Within r²SCAN+rVV10, the band of the antisymmetric C-H stretch of CH3 bonded to Hf (2 modes per cell) at the reacting site after the step O-H* + Hf(MeCp)2Me(OMe) → O-Hf(MeCp)2Me* + MeOH on α-cristobalite SiO2(101) with 4.9 single silanols per nm² (1.6 nm² cell) (remark: such values missed their lab check in r2SCAN+rVV10; the product may have lower forms) is found to have a harmonic wave number of the lowest-energy mode in the band of 3064 cm^-1, a harmonic vibrational frequency of the band's highest mode of 3082 cm^-1, a vibrational wavenumber (harmonic, probing field normal to the surface) of 3082 cm^-1 and a band position (harmonic, electric vector parallel to the surface) of 3067 cm^-1.